C5H8NO4Tl [P2_1] | r²SCAN+rVV10 shifted to the HSE06 gap | onset of direct absorption at 1 per μm: 5.18 eV | computed onset above band gap: 0.50 eV | onset of direct absorption at 10 per μm: 5.44 eV | direct absorption at 589 nm: 0.00 per μm | efficiency of an ideal solar cell 0.5 μm thick by direct absorption: 0.0 %